DFT results

Within transition-state theory on optB88-vdW//r2SCAN+rVV10 (no better than guessing on published processes), the initial uptake of bis(acetylacetonato)dioxomolybdenum with no inhibitor on amorphous MoO3 with 4.1 OH per nm² (a model of molybdenum's native oxide) versus amorphous Si3N4 with 4.3 NH2 and 4.3 NH per nm² (precursor at 10 Pa) (remark: r2SCAN+rVV10 missed its lab check on sticking probabilities; first steps on ideal surfaces, not a film's selectivity; one patch of a glass that a learned potential made; the slab has a lower form; this approach missed its lab check on selectivity; uptake on Si3N4 may be too low; uptake on oxidised Mo is rough) is found to have a log10 of the uptake rate on oxidised Mo over that on Si3N4 (150 °C) of 0.1.